When a 2D slab of InScSTe₂ (-2% biaxial strain in its plane) is calculated with LDA, the wavenumber of the lowest-lying optical phonon at the Brillouin zone centre (negative if imaginary) is 21.17 cm⁻¹.
We ran LDA on MoP [P-6m2] (-2.4% uniaxial strain along [0001]) and found that its wavenumber of the lowest-lying optical phonon at the Brillouin zone centre (negative if imaginary) is 421.8 cm⁻¹.
We ran SevenNet-l3i5 (machine-learned potential) on In₃P₂Sb [I-4m2, #119] (at 1.5 GPa) and found that its wavenumber of the lowest-lying optical phonon at the Brillouin zone centre (negative if imaginary) is 49.82 cm⁻¹.
We ran PBE on rock-salt InN [Fm-3m] (-2.25% biaxial strain in the (001) plane, other dimensions held) and found that its wavenumber of the lowest-lying optical phonon at the Brillouin zone centre (negative if imaginary) is 225.7 cm⁻¹.
We ran LDA on SnGe [P63mc] (+2.4% biaxial strain in the (11-20) plane, other dimensions held) and found that its wavenumber of the lowest-lying optical phonon at the Brillouin zone centre (negative if imaginary) is 39.78 cm⁻¹.
When Cd₅PbTe₆ [C2/m, #12] is calculated with PET-MAD-S 1.6 (machine-learned potential), the wavenumber of the lowest-lying optical phonon at the Brillouin zone centre (negative if imaginary) is 19.15 cm⁻¹.
When indium monosulfide (InS) [C2/m, #12] (-0.5% biaxial strain in the (001) plane) is calculated with revPBE+D3(BJ), the wavenumber of the lowest-lying optical phonon at the Brillouin zone centre (negative if imaginary) is 45.16 cm⁻¹.
We ran PET-OMAD-S (machine-learned potential) on Al3B3N5As [Amm2] and found that its wavenumber of the lowest-lying optical phonon at the Brillouin zone centre (negative if imaginary) is -259.6 cm⁻¹.
When Sc₂AlN₃ [I4/mmm, #139] (+3% uniaxial strain along [110], other dimensions held) is calculated with SevenNet-0+D3(BJ) (machine-learned potential), the wavenumber of the lowest-lying optical phonon at the Brillouin zone centre (negative if imaginary) is -201.2 cm⁻¹.
We ran PBEsol on LiCo₂Sn [Fm-3m, #225] and found that its wavenumber of the lowest-lying optical phonon at the Brillouin zone centre (negative if imaginary) is 200.0 cm⁻¹.
We ran PET-OMat-S (machine-learned potential) on AuCuSn₂ [P-3m1, #164] and found that its wavenumber of the lowest-lying optical phonon at the Brillouin zone centre (negative if imaginary) is 30.87 cm⁻¹.
When sulvanite Cu3NbS4 [P-43m] (+2% uniaxial strain along [001], other dimensions held) is calculated with LDA, the wavenumber of the lowest-lying optical phonon at the Brillouin zone centre (negative if imaginary) is 89.73 cm⁻¹.
When PbCuO2 [P4/mmm] is calculated with MACE-MPA-0 (machine-learned potential), the wavenumber of the lowest-lying optical phonon at the Brillouin zone centre (negative if imaginary) is -116.7 cm⁻¹.
When In2ClBr [P4/mmm] is calculated with PBE, the wavenumber of the lowest-lying optical phonon at the Brillouin zone centre (negative if imaginary) is -36.28 cm⁻¹.
We ran SevenNet-l3i5 (machine-learned potential) on RuIr [P-6m2] and found that its wavenumber of the lowest-lying optical phonon at the Brillouin zone centre (negative if imaginary) is 132.2 cm⁻¹.
When Li₂Cr₃SO₈ [R-3m, #166] is calculated with PET-OMat-S (machine-learned potential), the wavenumber of the lowest-lying optical phonon at the Brillouin zone centre (negative if imaginary) is -229.8 cm⁻¹.
We ran r²SCAN on SrGa2 [P6/mmm] (-4.5% uniaxial strain along [1-100]) and found that its wavenumber of the lowest-lying optical phonon at the Brillouin zone centre (negative if imaginary) is 73.39 cm⁻¹.
We ran PET-OMAD-S (machine-learned potential) on Bi₅Sb₃ [R3m, #160] and found that its wavenumber of the lowest-lying optical phonon at the Brillouin zone centre (negative if imaginary) is 30.20 cm⁻¹.
We ran rev-vdW-DF2 on omega-titanium and found that its wavenumber of the lowest-lying optical phonon at the Brillouin zone centre (negative if imaginary) is 125.2 cm⁻¹.
When ordered InAs₀.₅P₀.₅ [P-4m2, #115] (-2.4% biaxial strain in the (001) plane) is calculated with PBEsol, the wavenumber of the lowest-lying optical phonon at the Brillouin zone centre (negative if imaginary) is 52.00 cm⁻¹.
When a 2D slab of vanadium disulfide (VS₂) (+1.5% uniaxial strain in its plane, at right angles to a shortest lattice vector) is calculated with LDA, the wavenumber of the lowest-lying optical phonon at the Brillouin zone centre (negative if imaginary) is 250.3 cm⁻¹.
When FeB-type titanium monosilicide (+1% uniaxial strain along [001]) is calculated with r²SCAN, the wavenumber of the lowest-lying optical phonon at the Brillouin zone centre (negative if imaginary) is 170.8 cm⁻¹.
When Ga2AlP3 [P3m1] (+2% biaxial strain in the (0001) plane) is calculated with GFN1-xTB (tight binding), the wavenumber of the lowest-lying optical phonon at the Brillouin zone centre (negative if imaginary) is 66.73 cm⁻¹.
When 3C-silicon carbide [F-43m, #216] (+2% uniaxial strain along [001], other dimensions held) is calculated with PBEsol, the wavenumber of the lowest-lying optical phonon at the Brillouin zone centre (negative if imaginary) is 785.3 cm⁻¹.
When hexagonal niobium diboride (+2% uniaxial strain along [0001]) is calculated with r²SCAN, the wavenumber of the lowest-lying optical phonon at the Brillouin zone centre (negative if imaginary) is 410.2 cm⁻¹.
We ran PET-OMat-S (machine-learned potential) on ZrTiCrC [P-6m2, #187] and found that its wavenumber of the lowest-lying optical phonon at the Brillouin zone centre (negative if imaginary) is 50.22 cm⁻¹.
We ran MACE-MPA-0 (machine-learned potential) on ordered Hg₀.₅Zn₀.₅S [P3m1, #156] (at 1 GPa) and found that its wavenumber of the lowest-lying optical phonon at the Brillouin zone centre (negative if imaginary) is 46.40 cm⁻¹.
When Sr2ScNbO6 [Amm2] is calculated with MACE-MPA-0 (machine-learned potential), the wavenumber of the lowest-lying optical phonon at the Brillouin zone centre (negative if imaginary) is 53.13 cm⁻¹.
We ran PET-OMAD-S (machine-learned potential) on Ga₄NAs₂Sb [Pmm2, #25] and found that its wavenumber of the lowest-lying optical phonon at the Brillouin zone centre (negative if imaginary) is 49.37 cm⁻¹.
When In6GaN7 [R3m] is calculated with SevenNet-0 (machine-learned potential), the wavenumber of the lowest-lying optical phonon at the Brillouin zone centre (negative if imaginary) is 39.65 cm⁻¹.
When ordered Sn₀.₁₈₇₅Ge₀.₈₁₂₅ [P3m1, #156] is calculated with PET-OMat-S (machine-learned potential), the wavenumber of the lowest-lying optical phonon at the Brillouin zone centre (negative if imaginary) is 25.34 cm⁻¹.
When MgZnSe2 [P3m1] is calculated with MACE-MPA-0 (machine-learned potential), the wavenumber of the lowest-lying optical phonon at the Brillouin zone centre (negative if imaginary) is 41.13 cm⁻¹.